DFT results

## PbZrO3 [Pbam], Co on Zr's site, with the pure elements as reservoirs
rev-vdW-DF2 with HSE06 band edges results
remark: not checked against measurements
defect formation energy at mid-gap: 8.12 eV
lowest-formation-energy charge state at midgap: -2 e

## HfSiO4 [I41/amd], Al on Si's site next to Ti on Hf's site, charge +1, spin 1, about C1 symmetry, nucleus: O with 1 Al at 1.80 Å and 2 Hf at 2.20 to 2.36 Å, with the most spin
PBEsol on HSE06 geometries results
¹⁷O hyperfine coupling (A$_{xx}$ + A$_{yy}$ + A$_{zz}$)/3: -9.10 MHz
uniaxial hyperfine constant b of the oxygen-17 nucleus (A∥ = a + 2b): -36.2 MHz
e²qQ/h for ¹⁷O: -7.02 MHz
local spin population from Voronoi analysis: 0.496 electrons

## 4H-silicon carbide, $\mathrm{C_{Si}}$-$\mathrm{C_{Si}}$ associate, lowest-energy structure taken separately for each charge
DFT-HSE06 results
remark: the pair may not be bound; a charge isn't stable at this strain; not checked against measurements
CTL (+1/0) referenced to the valence band edge, cell volume changed hydrostatically by -1.5%: 0.132 eV
CTL (+1/0) referenced to the valence band edge, -2% in-plane biaxial strain on (001): -0.185 eV

## Ir [Fm-3m], free-standing 3.11 nm thick (111) film, 14 atomic layers, with 7.8 N atoms/nm² adsorbed in an ordered layer on the top face, 300 K, current along [10-1], by projection on atomic spheres
DFT-r2SCAN results
remark: the adsorbed layer is unstable against desorbing as molecules
proportion of the total ballistic conductance G$_{bal}$ in atomic plane 12, counting from the top: 6.5 %
proportion of the total ballistic conductance G$_{bal}$ in atomic plane 13, counting from the top: 7.8 %
proportion of the total ballistic conductance G$_{bal}$ in atomic plane 14, counting from the top: 9.3 %

## zircon-type ZrSiO$_{4}$, $\mathrm{Ir_{Si}}$ defect
DFT-HSE06 results
shortest Ir–O bond length, q = 0: 1.85 Å
displacement of Ir from the lattice site in charge state 0: 0.01 Å
shortest Ir–O bond length, q = -1: 1.88 Å
displacement of Ir from the lattice site in charge state -1: 0.08 Å
shortest Ir–O bond length, q = -2: 1.95 Å
displacement of Ir from the lattice site in charge state -2: 0.83 Å

## amorphous In2O3, O atom (bonded to 4 In at 2.13 to 2.24 Å), defect-free, quenched sample 6
HSE06 on r2SCAN geometries results
remark: such values missed their lab check; a learned potential made the glass
¹⁷O quadrupolar coupling constant C_Q: -3.19 MHz

## hydroxylated α-Al2O3(0001), with 15.3 bridging OH per nm², band of the symmetric N-C stretch of CH3 bonded to N (mixed with the bend of OH bonded to two Al; rock of CH3 bonded to N; one mode per cell) at the reacting site before the step O-H* + O-SiMe2(NMe2)* → (O)2SiMe2* + HNMe2 (earlier: SiMe2(NMe2)2 binds at O-H and loses NMe2 as HNMe2), 1.4 nm² cell
rev-vdW-DF2 results
remark: such values missed their lab check in r2SCAN+rVV10
ω$_{harm}$: 958 cm^-1

## MgO [Fm-3m], F on O's site next to a vacancy of Mg, charge +1, spin 1, about Cs symmetry, nucleus: F with 5 Mg at 2.08 to 2.20 Å, part of the defect, 4.32 Å from the atom with the most spin
PBEsol on HSE06 geometries results
remark: HSE06, which gave the structure, may spread the hole too far; in a test radical the isotropic part was over 25% off the all-electron value
Fermi contact hyperfine constant for ¹⁹F: -2.43 MHz
anisotropic ¹⁹F hyperfine constant b (A∥ = a + 2b): 1.06 MHz

## SiH3 adsorbed on Si-terminated tetragonal WSi2(112) precovered with 4.0 N(CH3)2 per nm², 1.24 nm² cell
RPBE//rev-vdW-DF2 results
remark: the same calculation in rev-vdW-DF2 missed its lab check on clean surfaces
formation energy (reference species: SiH$_{4}$(g), H$_{2}$(g)): 0.38 eV

## a-InZnO (In:Zn = 2:1), In atom (bonded to 5 O; 2.88 Å from the defect) at an O vacancy holding two H (charge +2; as one H on metal and a hydroxyl; the missing O was bonded to 2 In and 2 Zn; nearest metals Zn at 2.2 Å, In at 2.2 Å, Zn at 2.3 Å, In at 2.6 Å and In at 2.9 Å)
DFT-r2SCAN results
remark: not checked against measurements; a learned potential made the glass; includes a lasting rearrangement of the glass; without the cell's charged background, about 0.2 eV higher per unit of positive charge; with the core hole its sign may differ
ΔE$_{B}$(In 1s, initial state) with respect to the pristine-film In average: 0.15 eV
initial-state In 1s core-level shift (CLS) from the same atom's binding energy in the pristine structure: 0.23 eV

## the reaction Cu(hfac)(cod)* → Cu(cyclo[CCH2CH2CHCHCH2CH2CH])(hfac)* + H* on Al-terminated θ-CuAl2(001) precovered with 21.9 Cu per nm², 1.83 nm² cell, cod: 1,5-cyclooctadiene, hfac: hexafluoroacetylacetonate
optB88-vdW//rev-vdW-DF2 results
remark: the same calculation in rev-vdW-DF2 missed its lab check on clean surfaces' barriers; the surface itself rearranges; the layer rearranges into a lower form than its reference; an adsorbed state may be short-lived; it may split as it lands; counts from the reactant's rearranged layer; the layer is metastable
intrinsic activation energy of the surface step, from the adsorbed reactant: 1.02 eV

## α-quartz SiO$_{2}$(0001) with 9.7 geminal silanols per nm², band of the antisymmetric Hf-Cl stretch of Cl bonded to Hf (2 modes per cell) at the reacting site after the step O-H* + HfCl4 → O-HfCl3* + HCl, in-plane cell area of 1.4 nm²
DFT-PBEsol results
remark: the product may have lower forms
avg. bond length (stretching bonds): 2.337 Å

## a-InGaO (In:Ga = 1:1), Ga atom (neighbours O at 1.88, 1.90, 1.91 and 2.03 Å; H at 1.67 Å; nearest metal In at 2.94 Å; 1.67 Å from the defect) at an O vacancy with one H 2.1 Å away (charge -1; as H on metal; the missing O was bonded to 1 In and 2 Ga; the metals nearest to the vacant site are Ga at 1.4 Å, In at 1.7 Å, Ga at 2.5 Å, Ga at 3.4 Å and Ga at 3.4 Å)
DFT-r2SCAN results
remark: such values missed their lab check; a learned potential made the glass; the structure isn't a minimum in HSE06; metals trap two of the electrons, and in HSE06 such forms are almost never as stable as charge +1
C_Q (e²qQ/h) of ⁷¹Ga: 19.0 MHz
asymmetry parameter η of the electric field gradient tensor: 0.51

## Sn_5 cluster on the clean TiC(100) surface, energetically best mounded or standing shape
r2SCAN+rVV10 results
minimum Sn-Sn interatomic distance in the cluster: 2.95 Å
closest contact with a surface C atom: 2.24 Å
net Bader charge of the cluster: 0.81 e
Σm_Hirshfeld over the cluster atoms (spin only): 0.0 μ_B
metal–support adhesion energy of the whole cluster, with the free cluster held in its adsorbed shape (positive if bound): 7.58 eV

## one He atom on free-standing monolayer h-BN with a triangular 16-atom hole (ten B and six N) whose 12 rim atoms are replaced by O, in its physisorption well on the upper side, the relaxed defect's two sides differing and one being called the upper
r2SCAN+rVV10 results
z − z$_{mid}$ (height above the sheet's mid-plane): 0.59 Å
in-plane distance from the defect centre: 0.15 Å
Bader charge on He: 0.00 e
distance from the guest He to the nearest O atom in the sheet: 3.79 Å
largest sheet-atom displacement: 0.04 Å
net spin magnetisation: 0.00 μ_B

## the first transition state in the aqueous cleavage of the Ge-Si bond of Ge(OH)3-SiH3 (a cluster model of SiGe) by water (helped by NH3), 3 further explicit waters, etchant at 1 mol/L, associative path; at this point: Ge-O forms and H transfer
ωB97M-V/SMD//B3LYP-D4 results
Ge–Si(leaving group) Wiberg bond index: 0.90
IAO atomic charge at the Ge centre: 1.30 e
intrinsic atomic orbital (IAO) charge of the departing silicon: 0.39 e
Ge-O Wiberg bond order (forming bond): 0.33

## splitting of the Si–N linkage of Si(NH$_{2}$)F$_{2}$-N(SiH$_{3}$)$_{2}$ (a molecular model of silicon nitride) by a pair of HF molecules in aqueous media, microsolvated by 3 additional H2O, c(preassociated etchant) = 1 mol/L, competing associative path, not the lowest path found
ωB97M-V/SMD//B3LYP-D4 results
remark: this method missed its lab check; rough, as a constrained structure stands in for a saddle; ωB97M-V's Si-N barriers are far below those from measured etch rates
maximum Gibbs energy rise from the reactants or any minimum to a later transition state at 25 °C: 41.6 kJ/mol

## hydroxylated (-111) surface of monoclinic HfO$_{2}$ (2.3 terminal OH/nm², 2.3 bridging OH/nm², 2.3 H$_{2}$O/nm²), surface O atom (bonded to H and Hf, and to Si of the adsorbate; accepting an H bond from O, donating an H bond to Cl; 0.1 Å above the adsorbate-free surface's top heavy atom) beside reacted Si2Cl6 (split into Cl4Si2 (on O) and 2 × Cl (on Hf)), coverage 0.76 × 10¹⁴ cm⁻²
r2SCAN+rVV10 results
remark: other products may be lower
O–H bond length: 0.98 Å
O–Hf bond length: 2.35 Å
O(surface)-Si(adsorbate) bond distance: 1.74 Å
r(H···A) as hydrogen-bond acceptor from O–H: 1.89 Å
d(H···Cl) of the donated H-bond: 2.48 Å

## the reaction CH3CH(CH3)N* → CH3CH(CH2)N* + H* on Co/Si-terminated CoSi2(110)
r2SCAN+rVV10//rev-vdW-DF2 results
remark: the same calculation in rev-vdW-DF2 missed its lab check
intrinsic activation energy of the surface step, from the adsorbed reactant: 1.17 eV

## gas-phase ligand exchange Mo((CH3)3CN)2Cl2 + SiH3N(CH3)2 → Mo((CH3)3CN)2(N(CH3)2)Cl + SiH3Cl
PBE0-D3(BJ)//ωB97X-D3(BJ) results
remark: not checked against measurements
enthalpy change from reactants to products at 298 K: 3.7 kJ/mol

## CrF$_{3}$(s) [R-3c], etch reaction CrF3(s) + Hhfac(g) → CrF2(hfac)(g) + HF(g)
RPBE//r2SCAN+rVV10 results
remark: only r2SCAN+rVV10 has a lab check's verdict
overall reaction energy per removed atom: 1.45 eV

## bulk InSb (F-43m) in which 6.25% of the indium sites are occupied by tin (impurity density 9.0×10²⁰ cm⁻³), periodically repeated neutral impurity, at the pure host's r2SCAN+rVV10 lattice constants, SOC not included
TASK on r2SCAN geometries results
remark: not checked against measurements; the mass is rough, as the band is strongly mixed
Fermi velocity relative to that of the undoped band, corrected for supercell zone folding: 0.98

## amorphous In-Ga-Zn oxide (In:Ga:Zn = 1:3:2), Zn atom (bonded to 4 O; 3.23 Å from the defect) at an O vacancy (charge 0; the missing O was bonded to 2 In and 2 Zn; nearest metals Zn at 1.4 Å, In at 1.8 Å, Zn at 2.3 Å, In at 3.1 Å and Zn at 3.2 Å)
HSE06 on r2SCAN geometries results
remark: such values missed their lab check; a learned potential made the glass
QCC C_Q for Zn-67: 16.3 MHz

## bare (110)-oriented GaP substrate, etch step *GaF2 + F2(g) → *GaF2-F + F (on 1 P), where F is shared with Ga (F2 splitting its F-F bond; once the site has reacted with 2 F2), simulation cell of 1.25 nm²
rev-vdW-DF2//r2SCAN+rVV10 results
remark: not checked against measurements; a barrierless path may exist; a higher saddle may lie on the way; a lower path may exist; a surface atom is also pulled from its site; the molecule first splits at other atoms; the saddle covers only a later part of the step
ΔE‡ relative to the initial state of the path: 0.49 eV
E(TS) − E(separated reactants): -5.79 eV